Simulation summary

We ran r²SCAN on Li₆GeSbS₂ (space group I4/mmm, no. 139) and found that its second-highest principal plasma energy divided by the highest is 1, its planar-surface αs is 45 %, its luminous transmittance in daylight (10 nm film) is 73 %, its Q_LSP (−ε′/ε″) at 633 nm is 0.87, its optical reflectivity at a wavelength of 633 nm is 55 % and its polarization contrast in reflectance at 633 nm is 53 points. We ran r2SCAN+rVV10 on Li4In11Sb (space group I4/mmm) and found that its second-highest principal plasma energy divided by the highest is 1, its planar-surface αs is 15 %, its luminous transmittance in daylight (10 nm film) is 17 %, its Q_LSP (−ε′/ε″) at 532 nm is 2.18, its optical reflectivity at a wavelength of 532 nm is 85 % and its polarization contrast in reflectance at 532 nm is 3 points. When Mg₅InAs (space group P4/mmm, no. 123) is calculated with r2SCAN+rVV10, the second-highest principal plasma energy divided by the highest is 0.86, the planar-surface αs is 33 %, the luminous transmittance in daylight (10 nm film) is 19 %, the Q_LSP (−ε′/ε″) at 532 nm is 0.47, the optical reflectivity at a wavelength of 532 nm is 64 % and the polarization contrast in reflectance at 532 nm is 4 points. We ran r²SCAN on Mo₈O₁₅N (space group P1̄, no. 2) and found that its second-highest principal plasma energy divided by the highest is 0.88, its planar-surface αs is 60 %, its luminous transmittance in daylight (200 nm film) is 2 %, its Q_LSP (−ε′/ε″) at 555 nm is 0.00, its optical reflectivity at a wavelength of 555 nm is 18 % and its polarization contrast in reflectance at 555 nm is 11 points. When PdBe₂ (space group P6₃/mmc, no. 194) is calculated with r²SCAN, the second-highest principal plasma energy divided by the highest is 1, the planar-surface αs is 37 %, the luminous transmittance in daylight (10 nm film) is 25 %, the Q_LSP (−ε′/ε″) at 800 nm is 0.43, the optical reflectivity at a wavelength of 800 nm is 62 % and the polarization contrast in reflectance at 800 nm is 4 points. We ran r²SCAN on Li₃In₇ (space group P6₃mc, no. 186) and found that its second-highest principal plasma energy divided by the highest is 0.73, its planar-surface αs is 14 %, its luminous transmittance in daylight (10 nm film) is 20 %, its Q_LSP (−ε′/ε″) at 300 nm is 2.34, its optical reflectivity at a wavelength of 300 nm is 77 % and its polarization contrast in reflectance at 300 nm is 6 points. When LiMgGa₂ (space group P4₂/mnm, no. 136) is calculated with r²SCAN, the second-highest principal plasma energy divided by the highest is 0.95, the planar-surface αs is 24 %, the luminous transmittance in daylight (10 nm film) is 20 %, the Q_LSP (−ε′/ε″) at 532 nm is 1.00, the optical reflectivity at a wavelength of 532 nm is 73 % and the polarization contrast in reflectance at 532 nm is 0 points. We ran r²SCAN on Mg₇Si₂B₁₀ (space group P6̄m2, no. 187) and found that its second-highest principal plasma energy divided by the highest is 1, its planar-surface αs is 30 %, its luminous transmittance in daylight (10 nm film) is 47 %, its Q_LSP (−ε′/ε″) at 633 nm is 1.51, its optical reflectivity at a wavelength of 633 nm is 70 % and its polarization contrast in reflectance at 633 nm is 25 points.